First-principles data

| Formula | Symmetry | System | Theory | Net spin moment of the cell [μB] | Largest spin moment on one atom [μB] |
|---|---|---|---|---|---|
| TlSbP2S6 | P21 | Cd substituting for Tl, 1 in 4 | r²SCAN+rVV10 | 1 | 0.326 |